First-principles data

| compound | symmetry | system | theory | remark | residual (zero-temperature) resistivity [μΩ cm] | residual resistivity per unit defect concentration [μΩ cm per % of sites] |
|---|---|---|---|---|---|---|
| cubic IrAl | Pm-3m, no. 221 | random substitution of aluminum by magnesium, Al-site fraction 50%, overall site fraction 25.0/100, no phonons, direction-averaged | r²SCAN + Kubo-Greenwood on PBEsol geometries | unreliable and perhaps mostly an artifact, as the method gives even the perfect crystal a sizable resistivity; spin-orbit coupling, which is left out, would probably raise it | 5.8 | 0.23 |
| Ru | P63/mmc | randomly placed Nb atoms on Ru sites, 6.2 per 100 lattice sites, atoms at rest, averaged over directions | PBEsol + Kubo-Greenwood | - | 16.1 | 2.6 |